Calculations on TaTi₂ZrN (space group P4/mmm) with r2SCAN meta-GGA (remark: doubtful: the cell and its end members may not have kept one structure) yield a mixing energy relative to Ti₃TaN and Zr₃TaN in the Pm3̄m structure of 17.41 meV per atom.